{"formula": "NiPtZr2", "sg": "No. 123", "xc": "PBEsol+SOC", "density of states within about 0.2 eV of the Fermi level [states/eV per atom]": 1.109, "mean Fermi velocity [10⁵ m/s]": 3.904}
{"formula": "CoMgPCl", "sg": "No. 119", "xc": "WC", "remark": "not the ground state; doubtful", "density of states within about 0.2 eV of the Fermi level [states/eV per atom]": 0.521, "spin polarisation near the Fermi level [%]": -22.25}
{"formula": "PbRh4As", "sg": "No. 166", "xc": "r2SCAN+rVV10", "density of states within about 0.2 eV of the Fermi level [states/eV per atom]": 0.558}
{"formula": "FeCoBaAs2", "sg": "No. 119", "xc": "PBE+SOC", "density of states within about 0.2 eV of the Fermi level [states/eV per atom]": 0.553}
{"formula": "VWS4", "case": "freestanding sheet, +2.4% biaxial strain in its plane", "xc": "PBE+SOC", "density of states within about 0.2 eV of the Fermi level [states/eV per atom]": 0.468}
{"formula": "NiAs2", "sg": "No. 225", "case": "+1% uniaxial strain along [110]", "xc": "LDA", "density of states within about 0.2 eV of the Fermi level [states/eV per atom]": 0.303, "mean Fermi velocity [10⁵ m/s]": 5.527}
{"formula": "Al2NiNb", "sg": "No. 225", "xc": "r2SCAN", "density of states within about 0.2 eV of the Fermi level [states/eV per atom]": 0.884, "mean Fermi velocity [10⁵ m/s]": 2.958}
{"formula": "CSi3", "sg": "No. 31", "xc": "PBEsol", "remark": "doubtful", "density of states within about 0.2 eV of the Fermi level [states/eV per atom]": 0.113}
{"formula": "PbAgLi2", "sg": "No. 216", "xc": "LDA", "density of states within about 0.2 eV of the Fermi level [states/eV per atom]": 0.253, "mean Fermi velocity [10⁵ m/s]": 10.58, "shear modulus (Hill average) [GPa]": 21.28, "Young's modulus (Hill average) [GPa]": 56.44, "elastic constant C11 [GPa]": 63.48, "elastic constant C12 [GPa]": 49.43}
{"formula": "TaSi3C2Ge2", "sg": "No. 156", "xc": "r2SCAN", "density of states within about 0.2 eV of the Fermi level [states/eV per atom]": 0.248}
{"formula": "Al6VZr", "sg": "No. 123", "xc": "PBEsol", "density of states within about 0.2 eV of the Fermi level [states/eV per atom]": 0.633, "spin polarisation near the Fermi level [%]": 31.55, "largest spin moment on one atom [μB]": 1.301}
{"formula": "CoRuSi2", "sg": "No. 4", "xc": "vdW-DF-cx", "density of states within about 0.2 eV of the Fermi level [states/eV per atom]": 0.606, "spin polarisation near the Fermi level [%]": -11.87, "largest spin moment on one atom [μB]": 0.551}
{"formula": "Ta2Nb3CN4", "sg": "I4/mmm", "xc": "PBEsol", "density of states within about 0.2 eV of the Fermi level [states/eV per atom]": 0.416}
{"formula": "NiTiSi4", "sg": "No. 166", "xc": "r2SCAN", "density of states within about 0.2 eV of the Fermi level [states/eV per atom]": 0.313}
{"formula": "Hf4C3N", "sg": "No. 166", "xc": "PBE", "density of states within about 0.2 eV of the Fermi level [states/eV per atom]": 0.148}
{"formula": "PtIrSi2", "sg": "No. 31", "xc": "r2SCAN", "density of states within about 0.2 eV of the Fermi level [states/eV per atom]": 0.121}